Simulation summary

Compound, Space group, System, Method, Remark, Result
amorphous Ga-Zn-O with Ga:Zn = 1:1, -, "Ga atom (bonded to 4 O; 3.82 Å from the defect) at an O vacancy holding one H (charge +1; as H on metal; the missing O was bonded to 3 Ga; nearest metals Ga at 1.9 Å, Ga at 2.4 Å, Ga at 2.8 Å, Zn at 2.9 Å and Zn at 3.4 Å)", r²SCAN, such values missed their lab check; a learned potential made the glass, ⁷¹Ga NMR quadrupolar coupling parameter C_Q 23.8 MHz; electric-field-gradient (EFG) asymmetry η 0.57
α-cristobalite SiO2(101) with 4.9 single silanols per nm², -, "band of the O-H stretch of hydrogen-bonded OH bonded to Si (the higher in wavenumber of 2 such; one mode per cell) at the reacting site before the step Ge-O-H* + HfCl4 → Ge-O-HfCl3* + HCl (earlier: GeCl4 binds at O-H and loses Cl as HCl, then H2O replaces the grafted group's Cl with OH, releasing HCl (three times)), 1.6 nm² cell", r2SCAN+rVV10, not checked against measurements, "integrated IR absorption intensity per cell, polarised along the surface normal 160 km/mol"
O vacancy with added 2 H near the interface of HfO2/SiO2 on Si(001), -, "0.1 Å into the amorphous SiO2 from interface 1, the upper (001) face of Si against SiO2", r²SCAN, one site in one model; one charge is only metastable; the passivant doesn't stay bonded at the defect; the same calculation in HSE06 missed its lab check, "E(+2/+1) − E_V, with E_V of Si -0.14 eV; E(+2/0) − E_V, with E_V of Si -1.35 eV; E(+1/0) − E_V, with E_V of Si -2.55 eV"
V_Ga + H near the Al2O3/GaN(0001) interface, -, "3.4 Å into the GaN from interface 1, the Ga face, (0001), of GaN against Al2O3", r²SCAN, one site in one model; a metastable level in HSE06; the defect moves or rebonds away from this site; includes a wider rearrangement of the stack; the same calculation in HSE06 missed its lab check, (+3/+2) charge transition level above the VBM of GaN 1.13 eV; (+2/+1) charge transition level above the VBM of GaN 1.61 eV
O vacancy with added H near the interface of amorphous Al2O3 on β-Ga2O3(-201), -, 3.3 Å into the β-Ga2O3 from interface 1, r²SCAN, one site in one model; not checked against measurements, passivation reaction energy (negative if exothermic) exchanging atoms with H2 molecules (Fermi level at mid-gap of β-Ga2O3) -0.52 eV
TaB2, P6/mmm, "vacancy-mediated chromium diffusion, on Ta's site, paired with a vacancy of Ta", optB86b-vdW on r2SCAN geometries, the same calculation in r2SCAN missed its lab check, activation energy for diffusion with a frozen-in vacancy concentration 5.11 eV
beta-SiC, -, "hydrogen–phosphorus complex (H_i–P_Si), 3C polytype, charge +1, spin 1/2, about C3v symmetry", r2SCAN on HSE06 geometries, this charge is never the stable one, N↑ − N↓ summed over all C atoms 0.30 electrons; N↑ − N↓ summed over all H atoms 0.04 electrons; N↑ − N↓ summed over all P atoms 0.37 electrons; N↑ − N↓ summed over all Si atoms 0.29 electrons
"O/Ru(0001) at θ = 1/4 ML, hcp hollow sites, (2×2)", -, "band of the Mo-O stretch of O bonded to Mo and two Ru (one mode per cell) at the reacting site after the step MoO2Cl2 → MoO2Cl* + Cl*, 1.0 nm² cell", r2SCAN+rVV10, not checked against measurements; the product may have lower forms, "integrated IR absorption intensity per cell, polarised along the surface normal 2.6 km/mol"